Simulation summary

Compound, Method, Binding energy [eV]
3-fold V_O beside the dopant in Al-doped HfO2 (5 nm) on SiO2 (3.6 nm), HSE06, 1.31